First-principles data

PW91 predicts that the (11-20) surface of C1 Hf1 W1 in P3m1 (7.7 Å film) (remark: doubtful: it includes the strain energy of another functional's geometry) has a specific surface energy of 3.04 J/m².
SevenNet-l3i5 (machine-learned potential) predicts that the (100) surface of Ni2GeSi in Pmn21 (5.1 Å film) has a specific surface energy of 1.34 J/m².
LAK gives the (11-20) surface of Al1 N1 (11.0 Å film) (remark: doubtful: it includes the strain energy of another functional's geometry) a specific surface energy of 2.43 J/m².
PBEsol gives the (010) surface of InGaSb2 in Cm (11.4 Å film) a specific surface energy of 0.41 J/m².
SevenNet-0 (machine-learned potential) gives the (010) surface of AlNbO4 in Pbcn (5.6 Å film) a specific surface energy of 0.65 J/m².
r2SCAN gives the (010) surface of Rh2 Sn1 in Pnma (6.3 Å film) (remark: doubtful: it includes the strain energy of another functional's geometry) a specific surface energy of 1.67 J/m².
MACE-MPA-0 (machine-learned potential) predicts that the (001) surface of C1 Ta2 in Fd-3m (6.6 Å film) has a specific surface energy of 2.60 J/m².
PBE+D3 predicts that the (10-10) surface of wurtzite ZnO in P63mc (11.2 Å film) has a specific surface energy of 1.36 J/m².
r2SCAN gives the (11-20) surface of CuPt-type InGaAs2 (10.4 Å film) (remark: doubtful: it includes the strain energy of another functional's geometry) a specific surface energy of 0.58 J/m².
LDA gives the (110) surface of chalcopyrite MgSnAs2 in I-42d (6.5 Å film) (remark: doubtful: it includes the strain energy of another functional's geometry) a specific surface energy of 0.74 J/m².
MACE-MPA-0 (machine-learned potential) gives the (110) surface of Ti2MoAl in Fm-3m (4.4 Å film) a specific surface energy of 1.85 J/m².
PBE predicts that the (010) surface of Bi2 Sb2 Se3 Te3 in Cm (8.4 Å film) has a specific surface energy of 0.24 J/m².
PBEsol gives the (10-10) surface of dhcp Pd in P6_3/mmc (9.5 Å film) a specific surface energy of 1.79 J/m². Experiment gives Pd (fcc, Fm-3m) a mean surface energy of 2.1 J/m².
PET-OMat-S (machine-learned potential) gives the (11-20) surface of Br2 Cs1 K1 in P-3m1 (7.1 Å film) a specific surface energy of 0.16 J/m².
PBEsol predicts that the (010) surface of ScGaAlN3 in Imm2 (8.7 Å film) has a specific surface energy of 1.09 J/m².
vdW-DF-cx predicts that the (100) surface of IrO2 in P42/mnm (9.0 Å film) (remark: doubtful: it includes the strain energy of another functional's geometry) has a specific surface energy of 2.45 J/m².
LDA predicts that the (11-20) surface of Ge1 S1 Se1 Sn1 in R3m (6.0 Å film) (remark: doubtful: it includes the strain energy of another functional's geometry) has a specific surface energy of 0.60 J/m².
r2SCAN predicts that the (0001) surface of hexagonal close-packed Li (15.0 Å film) has a specific surface energy of 0.50 J/m².
PBE gives the (100) surface of Mo1 O4 Si1 in Cmmm (9.5 Å film) a specific surface energy of 1.34 J/m².
PBEsol predicts that the (10-10) surface of wurtzite BP (13.8 Å film) has a specific surface energy of 1.66 J/m².
SevenNet-0 (machine-learned potential) predicts that the (010) surface of VPtNi in Imm2 (3.7 Å film) has a specific surface energy of 2.32 J/m².
PET-OMat-S (machine-learned potential) gives the (0001) surface of hcp Rh in P63/mmc (8.8 Å film) a specific surface energy of 2.04 J/m².
r²SCAN+D3(BJ) gives the (0001) surface of A-type Lu2O3 in P-3m1 (17.3 Å film) (remark: doubtful: it includes the strain energy of another functional's geometry) a specific surface energy of 1.23 J/m².
r²SCAN+rVV10 gives the (10-10) surface of In1 Ni1 Th1 in P-62m (18.8 Å film) (remark: doubtful: it includes the strain energy of another functional's geometry) a specific surface energy of 1.71 J/m².